Simulation summary

## Al₂CoIr in P4/mmm, No. 123, Ga_{Al} center, 25% Ga doping
r2SCAN+rVV10 results
spin polarization ratio near the Fermi energy: 36.07 %
net magnetic moment of the simulation cell (spin only): 0.784 μB
largest atomic spin magnetic moment: 0.625 μB

## B2 W₀.₅Mo₀.₅, (110) face, 11.1-Å-thick slab
DFT (PBEsol) results
remark: doubtful: the k-mesh, or the interpolation on it, may be too coarse
average DOS within approximately ±0.2 eV of the Fermi level: 0.709 states/eV per atom

## KSrCO3F in P-6m2, (11-20) surface, 13.1 Å film
DFT (PBEsol) results
electron affinity χ: 1.8 eV

## Al₅GaP₃As₃ in P3m1, No. 156, neutral P_{As} center (site 2 of 3), 48 atoms per supercell
DFT (r2SCAN) results
average outward displacement of the defect's nearest neighbors: -0.056 angstrom
largest atomic shift in the host crystal: 0.075 angstrom

## TiVO₄ in Cmmm, No. 65
DFT (LDA) results
magnetization M: 0.2 μB per atom

## Mg3ZnO4 in C2/m, (010) surface, 4.5 Å film
HSE06@PBE results
computed minimum vertical band gap: 2.333 eV

## fcc Ir
revPBE results
computed band gap Eg: 0.0 eV
experiment: band gap = 0 eV (fcc, a metal, no gap)

## GaTa₂C MAX phase, (101̄0) face, 10.7-Å-thick slab
DFT (PBEsol) results
surface energy γ: 3.1 J m-2

## BN in F4̄3m, No. 216, (110) face, 5.1-Å-thick slab
SevenNet-0 (machine-learned potential) results
surface energy γ: 2.3 J m-2

## ordered Mg₂Si₀.₅Ge₀.₅ in P4/mmm, No. 123, Cu_{Mg} center, substituted fraction x = 1/16
PET-OMat-S (machine-learned potential) results
substitution energy: 0.9 eV

## 4H-ZnS in P63mc, P substituting for S (site 1 of 2), 25% P
DFT (r2SCAN) results
a-axis length: 3.758 angstrom
unit-cell edge length c: 12.79 angstrom
⟨d⟩ from the doped site to its 4 NNs: 2.369 angstrom
per-atom volume change ΔV/V0: 0.006 %

## WTiO₅ in Pmn2₁, No. 31
HSEsol results
computed minimum vertical band gap: 3.142 eV

## SnNi₃ in P6₃/mmc, No. 194, (0001) face, 8.4-Å-thick slab
RPBE results
remark: doubtful: it includes the strain energy of another functional's geometry
surface energy γ: 1.1 J m-2

## In2GaAlAs4 in Cm
DFT (PBE) results
a-axis length: 7.301 angstrom
unit cell dimension b: 4.218 angstrom
unit-cell edge length c: 14.01 angstrom
calculated density: 4.892 g/cm^3
⟨dNN⟩: 2.533 angstrom
mean interatomic distance between arsenic and its 4 nearest neighbouring atoms: 2.586 angstrom

## TiAu2, (001) film, about 13 Å thick, with Pd for the outermost Au
DFT (PBEsol) results
⟨dNN⟩: 2.710 angstrom
separation of the outermost nuclei along the surface normal: 10.96 angstrom
nearest-neighbor distance between a substituted site and the rest of the film: 2.658 angstrom

## InAlN2 in P3m1
HSE06@PBE results
computed minimum vertical band gap: 1.709 eV
experiment: Al0.5In0.5N (alloy, wurtzite, P63mc): optical gap = 2.56 eV (film, sputtered on sapphire, degenerate n-type 10^20-10^21 cm-3, Burstein-Moss shifted)

## monoclinic Ag₂CO₃, (001) face, 14.8-Å-thick slab
HSE06@PBE results
computed band gap Eg: 2.1 eV
experiment: bulk Ag2CO3 (monoclinic, P21/m): band gap = 2.5 eV

## AlGaInN₃ in P2₁, No. 4, (001) face, 9.8-Å-thick slab
PBEsol+D3(BJ) results
ionization potential (IP): 6.1 eV

## Al₂GaN₃ in P3m1, No. 156, Si_{Al} center (site 2 of 2), substituted fraction x = 1/8
DFT (PBE) results
remark: doubtful: it includes the strain energy of another functional's geometry
substitution energy: 2.4 eV

## Ga₃AlAs₂Bi₂ in Cm, No. 8, (010) face, 4.3-Å-thick slab
DFT (PBE) results
computed band gap Eg: 1.1 eV

## Mo₃WSeTe₇ in P3m1, No. 156, neutral V_{Te} center (site 7 of 7), supercell size: 36 atoms, reference: pure elements
PET-MAD-S 1.6 (machine-learned potential) results
remark: doubtful: it includes the strain energy of another functional's geometry
formation energy: 2.6 eV

## ordered Ge₀.₅Si₀.₅O₂ in Cmmm, No. 65, (100) face, 15.3-Å-thick slab
PBE0@PBE results
computed minimum vertical band gap: 5.648 eV

## NiCoSi₄ in R3̄m, No. 166, Au_{Ni} center, substituted fraction x = 1/4
DFT (r2SCAN) results
remark: doubtful: it includes the strain energy of another functional's geometry
substitution energy: 2.5 eV

## Hf3ZrO8 in I-42m, neutral O vacancy (next to 2 Hf), 24-atom cell, from the pure elements
vdW-DF-cx results
remark: doubtful: it includes the strain energy of another functional's geometry
formation energy: 6.4 eV

## ordered InTe₀.₅S₀.₅ in Pmn2₁, No. 31
DFT (PBE) results
K0: 15 GPa

## cristobalite-type BAsO₄ in I4̄, No. 82, (100) face, 6.9-Å-thick slab
DFT (r2SCAN) results
surface energy γ: 2.0 J m-2

## TiSi2C3 in P63mc, N substituting for C (next to 1 Si and 3 Ti), 16.7% N
hybrid DFT (HSE06) results
computed HOMO-LUMO energy gap ΔEHL: 0.000 eV

## Zr3CN2 in I4/mmm, (001) surface, 20.8 Å film
DFT (PBEsol) results
WF: 2.5 eV

## B27 TiSi, (100) face, 9.7-Å-thick slab
PBE+D2 results
average DOS within approximately ±0.2 eV of the Fermi level: 0.560 states/eV per atom

## red lead (Pb₃O₄)
DFT (PBEsol) results
reciprocal of the direction-averaged inverse hole effective mass: 1.075 m_e

## P₂S₃ in P1̄, No. 2, two-dimensional structure, 1-layer-thick film
PBE0@PBE results
computed band gap Eg: 3.9 eV

## HfC in I4/mmm, Sc substituting for Hf, under +0.5% of biaxial strain in the (001) plane, 25% Sc
WC results
average DOS within approximately ±0.4 eV of the Fermi level: 0.265 states/eV per atom